First-principles data

r2SCAN+rVV10 run on a 4-atom Ir cluster on α-cristobalite SiO2(101) with 4.9 Si-CH3 per nm², unreacted with the surface (remark: this method missed its lab check; rests on an intact structure that is metastable against reacting with the surface) finished: energy of the heaped or upright form less the flat-lying form = -1.59 eV
B2GP-PLYP-D3(BJ)//ωB97X-D3(BJ) run on gaseous HfCl(NH3), name: amminechlorohafnium (remark: not checked against measurements; a ground state's spin is unsure; more diffuse functions might bind the anion more) finished: adiabatic EA = 0.19 eV, negative-ion vertical detachment energy = 0.19 eV
HSE06 ΔSCF on r2SCAN+rVV10 geometries run on Ge(100)-(2×1) with every dimer capped by one OH and one H, the OH groups aligned on one side of the row, Si atom (in C3H9Si; bonded to 3 C, and to O of the surface) of the adsorbed product of the step O-H* + SiMe3(NMe2) → O-SiMe3* + HNMe2, coverage = 0.78/nm2 (remark: not checked against measurements; the product may have lower forms) finished: Si 2p3/2 core-level shift relative to Si bonded to N and 3 C in gas-phase SiMe3(NMe2) = -0.71 eV
DFT (r2SCAN) run on amorphous InGaZnO4, O atom (bonded to 2 In, 1 Ga and 1 Zn; 3.11 Å from the defect) at an O vacancy (charge 0; the missing O was bonded to 3 In and 1 Ga; nearest metals Ga at 1.8 Å, In at 2.0 Å, In at 2.3 Å, In at 2.6 Å and Ga at 3.6 Å) (remark: such values missed their lab check; a learned potential made the glass; it may ionize in a larger cell) finished: ¹⁷O C_Q = -0.93 MHz, EFG asymmetry parameter η = 0.83